DFT results

[r²SCAN] rhombohedral CoPtF₆(10-10) surface (space group R-3, #148), thickness t = 4.3 Å: average nearest-neighbor distance ⟨d_NN⟩ = 1.868 Å, slab thickness between the outermost nuclei = 4.424 Å, shortest interatomic contact = 1.722 Å
[GGA-PBEsol] Mg2Zr4CN (space group P-3m1), neutral N vacancy, 32-atom cell: mean density of states in a window of roughly ±0.4 eV centred on E_F = 0.711 states/eV per atom